DFT results

## Ca₃Ni₂O₆ (space group I4/mmm)
r²SCAN+U results
logarithmic volume derivative of the magnetic moment: 1.27
K: 131 GPa

## Sr₂MnS₂F₂ (space group P4̄m2)
r²SCAN results
mean local plus induced spin moment per Mn atom: 4.84 Bohr magnetons

## LuBiO₄ (space group P2₁/c)
HSE06 results
calculated band-gap energy: 2.12 eV

## Ca₂Pt₅Be₄ (space group Fmmm)
r²SCAN results
unscreened plasma frequency: 4.08 eV
rms electron group velocity at E_F: 6.59 ×10⁵ m/s
product of resistivity and mean free path: 21.8 ×10⁻¹⁶ Ω m²
plasma frequency along the direction where it is lowest: 2.13 eV
maximum plasma energy ħω_p: 5.77 eV
ρ × λ (best axis): 12.4 ×10⁻¹⁶ Ω m²

## BiPtCr₂O₈ (space group Cmmm)
HSE06 results
calculated band-gap energy: 0.23 eV

## ZrTiCSe (space group P6̄m2)
r²SCAN results
average volume per atom: 15.0 Å^3/atom

## CaAl2F8 (space group C2/c)
r²SCAN results
bulk modulus B: 48 GPa

## YbAuSb (space group P6₃mc)
HSE06 results
calculated band-gap energy: 0.00 eV